Computed values

Crystal, Case, Functional, Remark, Binding energy Eb of the carbon 1s level with respect to the vacuum level of the surface without adsorbates (calibrated to one measured line) [eV]
bare m-HfO2(-111) surface, "C atom (bonded to O, and to Hf of the surface) of intact adsorbed CO, at a coverage of 0.76/nm²", r²SCAN ΔSCF on r²SCAN+rVV10 geometries, "its lab check passed, but had no case like this; less sure, as electrons probably drifted into a level that the hole pulls down", 294.10
low-cristobalite SiO2(101) with surface fluorine at an areal density of 4.9 nm⁻², "C atom (bonded to 3 H and C; C-C 1.52 Å) of intact adsorbed Hf(NEtMe)4, at a coverage of 0.61/nm²", HSE06 ΔSCF on r²SCAN+rVV10 geometries, "its lab check passed, but had no case like this", 291.09